Nb7Co6 in R-3m, +0.75% biaxial strain in the (0001) plane | PET-OMat-S (machine-learned potential) | volume per atom 14.6 Å^3/atom